DFT results

amorphous InGaZnO4 (cooled at 270 K/ps), O atom (bonded to 2 Ga and 2 Zn at 1.87 to 2.16 Å), defect-free, quenched sample 5 / r2SCAN (remark: such values missed their lab check; a learned potential made the glass) / ¹⁷O quadrupolar coupling constant C_Q: -2.52 MHz / asymmetry parameter η of the electric field gradient tensor: 0.44
amorphous 5:1:6 indium-gallium-zinc oxide, O atom (bonded to 2 In and 2 Zn; 2.14 Å from the defect) at interstitial H (charge +1; as a hydroxyl; nearest metals Zn at 2.3 Å, In at 2.4 Å, In at 2.5 Å, Zn at 2.6 Å and In at 3.0 Å) / HSE06 on r²SCAN geometries (remark: such values missed their lab check; a learned potential made the glass) / ¹⁷O quadrupolar coupling constant C_Q: 2.65 MHz
amorphous 1:3:6 indium-gallium-zinc oxide, O atom (bonded to 2 Ga and 1 Zn at 1.82 to 1.95 Å), defect-free, quenched sample 4 / r2SCAN (remark: such values missed their lab check; a learned potential made the glass) / ¹⁷O quadrupolar coupling constant C_Q: 5.65 MHz / asymmetry parameter η of the electric field gradient tensor: 0.08
amorphous 2:1:1 indium-gallium-zinc oxide, O atom (bonded to 3 In and 1 Ga; 2.83 Å from the defect) at an O vacancy holding two H (charge 0; as two H on metals; the missing O was bonded to 3 In and 1 Zn; nearest metals In at 2.0 Å, In at 2.2 Å, In at 2.3 Å, Zn at 3.1 Å and Ga at 3.6 Å) / r2SCAN (remark: such values missed their lab check; a learned potential made the glass) / ¹⁷O quadrupolar coupling constant C_Q: -1.84 MHz / asymmetry parameter η of the electric field gradient tensor: 0.49
amorphous In-Ga-Zn oxide (In:Ga:Zn = 1:1:4), O atom (bonded to 1 Ga and 2 Zn; 3.68 Å from the defect) at an O vacancy holding one H (charge -1; as H on metal; the missing O was bonded to 4 Zn; nearest metals Zn at 1.1 Å, Zn at 1.6 Å, Zn at 2.2 Å, Zn at 3.2 Å and Zn at 3.3 Å) / LAK on r²SCAN geometries (remark: such values missed their lab check; a learned potential made the glass; metals trap two of the electrons, and in HSE06 such forms are almost never as stable as charge +1; includes a lasting rearrangement of the glass) / ¹⁷O quadrupolar coupling constant C_Q: 4.96 MHz
amorphous form of In₂O₃, O atom (bonded to 4 In; 3.93 Å from the defect) at interstitial H (charge -1; as H on metal; nearest metals In at 1.9 Å, In at 2.0 Å, In at 2.8 Å, In at 2.8 Å and In at 3.3 Å) / LAK on r²SCAN geometries (remark: such values missed their lab check; a learned potential made the glass; usually not the lowest form at this charge; the sign means little, as η is near 1) / ¹⁷O quadrupolar coupling constant C_Q: -1.30 MHz
amorphous 3:2:1 indium-gallium-zinc oxide, O atom (bonded to 2 In, 1 Ga and 1 Zn; to 1 In, 1 Ga and 1 Zn without the defect; 3.07 Å from the defect) at interstitial H (charge -1; as a hydroxyl; nearest metals Zn at 2.6 Å, Ga at 2.6 Å, In at 2.8 Å, Ga at 2.9 Å and Zn at 3.3 Å) / HSE06 on r²SCAN geometries (remark: such values missed their lab check; a learned potential made the glass; metals trap two of the electrons, and in HSE06 such forms are almost never as stable as charge +1; includes a lasting rearrangement of the glass) / ¹⁷O quadrupolar coupling constant C_Q: 3.29 MHz
amorphous In-Zn mixed oxide with a molar In-to-Zn ratio of 1:5, O atom (bonded to 4 Zn; 2.97 Å from the defect) at an O vacancy (charge +2; the missing O was bonded to 3 In and 2 Zn; nearest metals In at 2.5 Å, In at 2.5 Å, Zn at 2.5 Å, In at 2.6 Å and Zn at 2.7 Å) / LAK on r²SCAN geometries (remark: such values missed their lab check; a learned potential made the glass) / ¹⁷O quadrupolar coupling constant C_Q: 4.06 MHz
amorphous 4:2:3 indium-gallium-zinc oxide, O atom (bonded to 4 In at 2.12 to 2.46 Å), defect-free, quenched sample 2 / r²SCAN with semicore states (remark: such values missed their lab check; a learned potential made the glass) / ¹⁷O quadrupolar coupling constant C_Q: 5.32 MHz
amorphous In-Zn oxide (In:Zn = 1:1), O atom (bonded to 2 In and 1 Zn; 3.02 Å from the defect) at an O vacancy (charge +2; the missing O was bonded to 4 In; nearest metals In at 2.3 Å, In at 2.3 Å, In at 2.3 Å, In at 2.5 Å and In at 3.3 Å) / r2SCAN (remark: such values missed their lab check; a learned potential made the glass; the structure isn't a minimum in HSE06; includes a lasting rearrangement of the glass) / ¹⁷O quadrupolar coupling constant C_Q: 5.09 MHz / asymmetry parameter η of the electric field gradient tensor: 0.30
amorphous In-Ga mixed oxide with a molar In-to-Ga ratio of 1:1, O atom (bonded to 4 In at 2.12 to 2.35 Å), defect-free, quenched sample 1 / LAK on r²SCAN geometries (remark: such values missed their lab check; a learned potential made the glass; the sign means little, as η is near 1) / ¹⁷O quadrupolar coupling constant C_Q: -2.19 MHz
amorphous 2:1:2 indium-gallium-zinc oxide, O atom (bonded to 2 In and 1 Zn; 3.50 Å from the defect) at an O vacancy (charge 0; the missing O was bonded to 1 In and 3 Zn; nearest metals Zn at 1.5 Å, Zn at 1.6 Å, In at 2.0 Å, Zn at 3.1 Å and Ga at 3.6 Å) / HSE06 on r²SCAN geometries (remark: such values missed their lab check; a learned potential made the glass; the sign means little, as η is near 1) / ¹⁷O quadrupolar coupling constant C_Q: -6.31 MHz
amorphous 1:1:2 indium-gallium-zinc oxide, O atom (of a hydroxyl; neighbours Zn at 2.08 Å (which has 5 O), Zn at 2.10 Å (4 O), In at 2.35 Å (3 O); H at 0.969 Å; 0.97 Å from the defect) at interstitial H (charge -1; as a hydroxyl; nearest metals Zn at 2.3 Å, Zn at 2.5 Å, Zn at 2.6 Å, In at 2.9 Å and Zn at 2.9 Å) / r2SCAN (remark: such values missed their lab check; a learned potential made the glass; it may ionize in a larger cell; metals trap two of the electrons, and in HSE06 such forms are almost never as stable as charge +1; includes a lasting rearrangement of the glass) / ¹⁷O quadrupolar coupling constant C_Q: -6.74 MHz / asymmetry parameter η of the electric field gradient tensor: 0.44
amorphous 1:4:1 indium-gallium-zinc oxide, O atom (bonded to 3 Ga at 1.79 to 2.08 Å), defect-free, quenched sample 1 / LAK on r²SCAN geometries (remark: such values missed their lab check; a learned potential made the glass) / ¹⁷O quadrupolar coupling constant C_Q: 4.03 MHz
amorphous Ga-Zn mixed oxide with a molar Ga-to-Zn ratio of 1:2, O atom (bonded to 4 Zn; 2.30 Å from the defect) at an O vacancy (charge +2; the missing O was bonded to 4 Zn; nearest metals Zn at 2.1 Å, Zn at 2.4 Å, Zn at 2.5 Å, Zn at 2.9 Å and Ga at 3.0 Å) / r2SCAN (remark: such values missed their lab check; a learned potential made the glass; includes a lasting rearrangement of the glass) / ¹⁷O quadrupolar coupling constant C_Q: -2.26 MHz / asymmetry parameter η of the electric field gradient tensor: 0.77
amorphous In-Ga-Zn oxide (In:Ga:Zn = 5:1:3), O atom (bonded to 3 In at 2.07 to 2.12 Å), defect-free, quenched sample 3 / r²SCAN with semicore states (remark: such values missed their lab check; a learned potential made the glass) / ¹⁷O quadrupolar coupling constant C_Q: 4.87 MHz
amorphous In-Zn mixed oxide with a molar In-to-Zn ratio of 1:3, O atom (bonded to 2 In and 2 Zn at 1.90 to 2.57 Å), defect-free, quenched sample 3 / r²SCAN with semicore states (remark: such values missed their lab check; a learned potential made the glass) / ¹⁷O quadrupolar coupling constant C_Q: 2.15 MHz
amorphous 1:2:1 indium-gallium-zinc oxide, O atom (bonded to 1 In and 2 Ga at 1.89 to 2.10 Å), defect-free, quenched sample 1 / r2SCAN (remark: such values missed their lab check; a learned potential made the glass) / ¹⁷O quadrupolar coupling constant C_Q: 4.83 MHz / asymmetry parameter η of the electric field gradient tensor: 0.69
amorphous In-Ga-Zn oxide (In:Ga:Zn = 4:1:1), O atom (bonded to 1 In and 2 Ga; 3.38 Å from the defect) at interstitial H (charge -1; as a hydroxyl; nearest metals In at 2.6 Å, In at 2.6 Å, Zn at 2.7 Å, In at 2.8 Å and In at 2.8 Å) / LAK on r²SCAN geometries (remark: such values missed their lab check; a learned potential made the glass; metals trap two of the electrons, and in HSE06 such forms are almost never as stable as charge +1) / ¹⁷O quadrupolar coupling constant C_Q: 4.76 MHz
amorphous In-Ga mixed oxide with a molar In-to-Ga ratio of 3:1, O atom (bonded to 1 In and 2 Ga; 3.01 Å from the defect) at an O vacancy holding one H (charge +1; as H on metal; the missing O was bonded to 1 In and 2 Ga; nearest metals Ga at 2.1 Å, In at 2.3 Å, Ga at 2.7 Å, Ga at 3.3 Å and In at 3.5 Å) / r2SCAN (remark: such values missed their lab check; a learned potential made the glass) / ¹⁷O quadrupolar coupling constant C_Q: 3.56 MHz / asymmetry parameter η of the electric field gradient tensor: 0.64
amorphous Ga-Zn mixed oxide with a molar Ga-to-Zn ratio of 1:1, O atom (bonded to 2 Ga and 1 Zn at 1.83 to 1.93 Å), defect-free, quenched sample 1 / HSE06 on r²SCAN geometries (remark: such values missed their lab check; a learned potential made the glass) / ¹⁷O quadrupolar coupling constant C_Q: 5.35 MHz
amorphous In-Zn oxide (In:Zn = 2:1), O atom (bonded to 3 In and 1 Zn; 3.56 Å from the defect) at interstitial H (charge -1; as a hydroxyl; nearest metals In at 2.6 Å, Zn at 2.7 Å, In at 2.7 Å, In at 2.7 Å and Zn at 2.8 Å) / r2SCAN (remark: such values missed their lab check; a learned potential made the glass; it may ionize in a larger cell; metals trap two of the electrons, and in HSE06 such forms are almost never as stable as charge +1) / ¹⁷O quadrupolar coupling constant C_Q: -1.78 MHz / asymmetry parameter η of the electric field gradient tensor: 0.59
amorphous In-Ga-Zn oxide (In:Ga:Zn = 3:1:1), O atom (bonded to 1 In and 2 Ga at 1.80 to 2.12 Å), defect-free, quenched sample 1 / LAK on r²SCAN geometries (remark: such values missed their lab check; a learned potential made the glass) / ¹⁷O quadrupolar coupling constant C_Q: 5.26 MHz
amorphous In-Ga mixed oxide with a molar In-to-Ga ratio of 1:5, O atom (bonded to 3 Ga; 2.72 Å from the defect) at interstitial H (charge -1; as a hydroxyl; nearest metals Ga at 2.4 Å, Ga at 2.7 Å, In at 2.7 Å, Ga at 2.9 Å and Ga at 3.6 Å) / HSE06 on r²SCAN geometries (remark: such values missed their lab check; a learned potential made the glass; metals trap two of the electrons, and in HSE06 such forms are almost never as stable as charge +1; includes a lasting rearrangement of the glass) / ¹⁷O quadrupolar coupling constant C_Q: 6.05 MHz